r2SCANh predicts that α-GeTe [R3m] has a magnetization M of 0.00 μ_B/atom.